crystal; case; method; remark; solute binding energy at the most stable site relative to a substitutional site in bulk Au, negative if bound [eV]
Bi at the fcc Au Σ7 (321)[-111] symmetric tilt GB; solute coverage of one atom per 0.95 nm²; RPBE; the same calculation in r2SCAN missed its lab check; -0.49